Task: estimate the r2SCAN-L result for MgY3C (Pm-3m) (+1% uniaxial strain along [110]).
Answer: density of states within about 0.2 eV of the Fermi level 1.277 states/eV per atom, energy relative to the unstrained cell 0.561 meV/atom and uniaxial stress, positive in tension 1.003 GPa

Task: estimate the r2SCAN+D3(BJ) result for CuZrSe2 (P-3m1) (keeping the LiZrSe2 lattice).
Answer: density of states within about 0.2 eV of the Fermi level 0.419 states/eV per atom and mean Fermi velocity 5.012 10⁵ m/s

Task: estimate the PBEsol+DMFT result for CrMoPt4 (P4/mmm).
Answer: calculated band gap 0.00 eV

Q: What does r2SCAN+SOC give for In2Al5As6Sb (R3m) (remark: doubtful: it includes the strain energy of another functional's geometry)?
A: The formation energy is -0.48 eV per atom.